substitutional P at a site 2.5 Å below the Cu(110) surface | r²SCAN+rVV10 on rescaled rev-vdW-DF2 geometries (remark: the same calculation in rev-vdW-DF2 missed its lab check on pure metals) | substitutional incorporation energy (P source: gaseous PH₃ minus 3/2 H₂, Cu sink: crystalline Cu): 0.01 eV | segregation energy ΔE_seg referenced to a like site 3.7 Å beneath the surface (negative values favour this site): 0.02 eV
α-cristobalite SiO₂(101) with a single-silanol density of 4.9 nm⁻², band of the antisymmetric deformation of SiH3 bonded to O (2 modes per cell) at the reacting site before the step O-SiH3* + H2O → O-SiH2(OH)* + H2 (earlier: SiH3(NiPr2) binds at O-H and loses NiPr2 as HNiPr2), 1.6 nm² cell | rev-vdW-DF2 (remark: such values missed their lab check in r2SCAN+rVV10) | intensity-weighted band centre (harmonic): 929 1/cm
wurtzite GaN with Gd on 8.33% of the cation sites, (0001) film at -2% biaxial strain, one quasi-random Ga44Gd4N48 cell, uniform polarization reversal through the layered hexagonal structure | LDA | spontaneous polarization P_s (half the switched charge along c): 138.6 μC/cm²
bare (110) face of tungsten, reaction MoCl5 → MoCl4* + Cl* at a full inhibitor layer of p-toluidine (bound by toluidine → C7H8N* + ½ H2; 2.0 per nm²), less one molecule per cell,, 1.48 nm² cell | optB88-vdW//r²SCAN+rVV10 (remark: not checked against measurements; from a constrained structure, not a true saddle) | transition-state energy relative to the separated reactants: -6.88 eV | reaction barrier from the adsorbed state: 0.15 eV | E_TS(inhibited) − E_TS(uninhibited), each at its best site: -0.89 eV
tetragonal zirconium dioxide, Niᵢ center | r²SCAN with HSE06 band edges (remark: a lower state may be missing; less sure for a partly filled d or f shell; an unsure finite-size correction; a charge may not be stable; the host's gap may be too narrow) | (4+/3+) charge transition level above the VBM: 1.68 eV | (4+/3+) charge transition level below the CBM: 4.03 eV
amorphous InGaZnO₄ generated with a cooling rate of 3 K/ps, Ga atom (bonded to 4 O; 2.59 Å from the defect) at interstitial H (charge -1; as a hydroxyl; nearest metals Zn at 2.2 Å, In at 2.6 Å, Ga at 2.6 Å, In at 2.7 Å and In at 2.8 Å) | HSE06 on r²SCAN geometries (remark: such values missed their lab check; a learned potential made the glass; metals trap two of the electrons, and in HSE06 such forms are almost never as stable as charge +1; includes a lasting rearrangement of the glass) | nuclear quadrupole coupling constant C_Q of ⁷¹Ga: 13.9 MHz
otherwise chlorine-covered silicon (001)-(2×1) surface, reaction SiH2I2(g) → SiH2I* + I* (dissociative adsorption) at the two atoms of one dimer (bare Si and bare Si), 2.36 nm² cell | transition-state theory on HSE06-D3(BJ)//r²SCAN+rVV10 with a ωB97M-V cluster correction (remark: r2SCAN+rVV10 missed its lab check on barriers) | log₁₀ of the rate of crossing the barrier from the gas, per free site, in s⁻¹, at p = 1 Torr and T = 1000 °C: 3.9 | log10 k_ads→TS (k in s⁻¹) at 400 °C: 11.1 | log10 k_ads→TS (k in s⁻¹) at 600 °C: 11.4 | log10 k_ads→TS (k in s⁻¹) at 800 °C: 11.5 | log10 k_ads→TS (k in s⁻¹) at 1000 °C: 11.6
V_O–F complex near the a-HfO₂/a-InGaZn₄O₇ interface, 1.8 Å into the amorphous HfO2 from interface 1 | HSE (remark: one site in one model; the defect moves or rebonds away from this site; a lower structure may be missing; not checked against measurements) | E_B, positive when bound, relative to interstitial F 4.1 Å deep in amorphous HfO₂, E_F = E_VBM of amorphous InGaZn₄O₇: -2.95 eV | fluorine binding energy with respect to interstitial F 4.1 Å into amorphous HfO₂ (positive = bound), Fermi level in the middle of the amorphous InGaZn₄O₇ band gap: -0.48 eV | E_bind (> 0 if bound) relative to interstitial F 4.1 Å into amorphous HfO₂, E_F at CBM (a-InGaZn₄O₇): 0.04 eV
a free-standing (110) film of 3 cation layers cut from monoclinic (P21/c) HfO2, bare | PBEsol on r²SCAN+rVV10 geometries (remark: not checked against measurements; it may have no barrier to the lower form; only metastable) | surface energy σ (mean of both faces): 1.87 J/m² | energy with respect to the bulk monoclinic (P21/c) phase: 1476.3 meV per cation | vacuum-level difference ΔE_vac between the two sides (absolute value): 0.08 eV
corundum (aluminum oxide), C(Al)-Hᵢ, charge +2, C1 symmetry, local vibrational mode: the 2nd highest of 6 | r²SCAN (remark: its lab check passed, but had no case like this; may depend on the cell's size and k-points) | harmonic isotopic shift Δν relative to ¹²C on ¹³C labeling of the defect's C atom: -42.5 1/cm
vapor-phase oxidative addition (OA) step RhCl(PF₃) + CH₃CH₂I → Rh(C₂H₅)ClI(PF₃) | transition-state theory with Eckart tunneling on ωB97M-V//ωB97X-D3(BJ) (remark: this method missed its lab check on rates; needs a change of spin, so may be far slower; overstated, as the saddle lies below the reactants; may be far slower at low pressure; backside and radical paths weren't searched) | common logarithm of the limiting high-pressure second-order rate constant in cm³/(molecule·s) at 100 °C via the singlet pathway: -11.6 | common logarithm of the limiting high-pressure second-order rate constant in cm³/(molecule·s) at 200 °C via the singlet pathway: -12.5 | common logarithm of the limiting high-pressure second-order rate constant in cm³/(molecule·s) at 300 °C via the singlet pathway: -13.1 | common logarithm of the limiting high-pressure second-order rate constant in cm³/(molecule·s) at 400 °C via the singlet pathway: -13.4
bare CoSi₂(111) slab whose topmost trilayer is Si–Co–Si, C atom (in C3H5O; bonded to 3 H and C) of reacted EtCOOH (split into C3H5O (on Co and Si) and OH (on Si)), coverage 0.91 per nm² | PBEsol ΔSCF on r²SCAN+rVV10 geometries (remark: its lab check passed, but had no case like this; other products may be lower) | E_B(C 1s) (E_F = 0, calibrated to one experimental line): 284.44 eV
amorphous In-Ga oxide (In:Ga = 1:5), Ga atom (bonded to 4 O at 1.82 to 1.85 Å) (the lower in coupling of 2 such), defect-free, quenched sample 2 | LAK on r²SCAN geometries (remark: such values missed their lab check; a learned potential made the glass) | nuclear quadrupole coupling constant C_Q of ⁷¹Ga: -9.5 MHz
bare (0001)-oriented Ru, loss peak (mostly the antisymmetric deformation of CH3 bonded to Ru and Si) in the infrared difference spectrum (after less before, reacting groups only, field normal to the surface, 20 cm-1 line width) of the step Cl* + SiMe3* → SiMe3Cl (earlier: SiMe3Cl dissociates at its bond to Cl), 1.0 nm² cell | r²SCAN+rVV10 (remark: not checked against measurements; the product may have lower forms) | IR int. loss (normalized per cell, height-matched single line): 1.2 km/mol
polar orthorhombic (Pca21) ZrO2 with Ce on 6.25% of the cation sites, (001) film at -1% biaxial strain, one quasi-random Zr30Ce2O64 cell | r²SCAN+rVV10 | effective coordination number of Ce: 6.7 | average bond length l_av of Ce: 2.258 angstrom | effective coordination number of Zr: 6.8 | average bond length l_av of Zr: 2.141 angstrom | effective coordination number of O: 3.4 | average bond length l_av of O: 2.145 angstrom
adsorbate-free Mo (110) facet, surface Mo atom (bonded to 10 Mo, and to F of the adsorbate; level with the adsorbate-free surface's top heavy atom; one of 6 alike) beside reacted NF3 (split into N (on Mo) and 3 × F (on Mo)), coverage 0.89 per nm² | PBEsol ΔSCF on r²SCAN+rVV10 geometries (remark: its lab check passed, but had no case like this; other products may be lower) | E_B(Mo 3d5/2) (E_F = 0, calibrated to one experimental line): 227.82 eV | Mo 3d5/2 binding energy shift relative to the substrate peak: -0.07 eV